Calculated properties

PBE0-D3(BJ)//ωB97X-D3(BJ) predicts that the gas-phase dissociative electron attachment e⁻ + SiH2(OMe) → SiH2⁻ + OCH3 (remark: not checked against measurements) has a thermochemical threshold at 0 K of 2.47 eV.

r2SCAN-D4//rev-vdW-DF2 gives solid Pt(C8H5F3NO)2 (C8H5F3NO has SMILES [O-]C(=Cc1ccccn1)C(F)(F)F) (molecular crystal, space group P-1, 2 formula units per primitive cell) (remark: the same calculation in rev-vdW-DF2 missed its lab check on differences between like compounds) a ΔE_sub (static, no vibrations) of 143.3 kJ/mol, a molar enthalpy of sublimation at T = 298 K, taken as the electronic sublimation energy minus 2RT of 138.3 kJ/mol and a D4 vdW part of the vibrationless sublimation energy of 90.5 kJ/mol.